First-principles data

| Compound | Space group | Functional | Result |
|---|---|---|---|
| Cd₂HgSSe₂ | #156 | N12 | V/N 27.5 Å³ per atom |
| Zr₂PSe₂ | #12 | vdW-DF3-opt1 | theoretical band gap E_g 0.00 eV |
| ZrSnSe₂Te₂ | #12 | DFT (LDA) | D(E) averaged from about 0.4 eV below to about 0.4 eV above E_F 0.234 states/eV per atom |
| LaLu₂Zn | #99 | DFT (PBEsol) | resistivity ρ at 300 K 57.7 micro-ohm cm |
| GePb₂Te₃ | #164 | hybrid DFT (HSE06) | lattice parameter a 4.461 angstrom; cell length c 11.05 angstrom; density 7.584 g/cc; mean nearest-neighbour (NN) spacing 3.132 angstrom; smallest first-neighbour distance of lead 3.231 angstrom; longest Pb bond length in the first coordination shell 3.245 angstrom |
| SrCaNBr | P-3m1 | DFT (LDA) | V/N 21.0 Å³ per atom |
| Cs2PbCl3I | I4mm | PET-OMAD-S (machine-learned potential) | highest Γ-point phonon frequency of the simulation cell 173.4 cm^-1 |
| TaRhPt2 | P4/mmm | DFT (PBEsol) | resistivity ρ at 300 K 12.2 micro-ohm cm |